First-principles data

a suspended 5-cation-layer-thick membrane cut parallel to the (011) plane of polar orthorhombic HfO2 (Pmn2_1) (indexed on a 3.4 × 5.1 × 3.8 Å cell, with 2 × (O replaced by 2 F) on each face per 43 Å² cell, faces named by its polarization as cut) was studied in one-shot HSE06 on r2SCAN+rVV10 orbitals and geometries (remark: not checked against measurements; the film left that phase as it relaxed, and what it became depends on the search; rough, as the bare film leaves this phase), where its ΔE per O → 2 F exchange vs. the bare slab (HF in, H2O out, negative if favorable) equals -1.610 eV.
an isolated slab with 8 metal-atom layers built from bulk P42/nmc Hf0.5Zr0.5O2 in the (112) orientation (1 O replaced (2 Cl for each) per 37 Å² surface cell per side, layer-by-layer Hf/Zr ordering, indices of the 3.6 × 3.6 × 5.2 Å bulk cell) was studied in one-shot HSE06 on r2SCAN+rVV10 orbitals and geometries (remark: not checked against measurements; it may have no barrier to the lower form; rough, as the bare film leaves this phase; only metastable), where its ΔE per O → 2 Cl exchange vs. the bare slab (HCl in, H2O out, negative if favorable) equals -2.224 eV.
an unsupported 6-cation-layer (001) slab cleaved from ferroelectric o-ZrO2 (Pca21) (polar axis along c, under -1.5% biaxial strain, 1 OH⁻ adsorbed on the positive surface and 1 H⁺ on the negative surface per 26 Å² cell) was studied in PBEsol on r2SCAN+rVV10 geometries (remark: not checked against measurements; rough, as the bare film leaves this phase), where its ΔE per surface charge pair added by H2O uptake, vs. the bare slab (negative if favorable) equals -0.569 eV.
Within PBEsol on r2SCAN+rVV10 geometries, a freestanding ZnO thin film with (0001) orientation and 6 cation layers derived from the wurtzite structure (P63mc) ((2×2) surface cell of 36 Å², F⁻ added to the positive face and H⁺ to the negative face, 3 of each) (remark: not checked against measurements; unsure, as the film's gap is nearly or fully closed in r2SCAN+rVV10; includes the effect of the field from its faces' net charge; the bare film is only metastable) is found to have a ΔE per surface charge pair added by HF uptake, vs. the bare slab (negative if favorable) of -1.627 eV.